DFT results

Calculations on the neutral O vacancy in Ti₈ON₇ (space group No. 225) (μ_O at the O-rich limit) with r²SCAN yield a formation energy of 4.9 eV.

With r²SCAN, we obtain for the neutral Nb vacancy in tetragonal tungsten bronze Ba₃Nb₅O₁₅ (8j site at (0.08, 0.21, 0.5), Nb-rich conditions) a formation energy of 5.0 eV.

With r²SCAN, we obtain for the neutral Ni vacancy in NiTi₃S₆ (space group No. 163) (μ_Ni at the Ni-rich limit) a formation energy of 0.5 eV.

Calculations on the neutral S vacancy in ZnAlPS (space group No. 160) (μ_S at the S-rich limit) with r²SCAN yield a formation energy of 4.3 eV.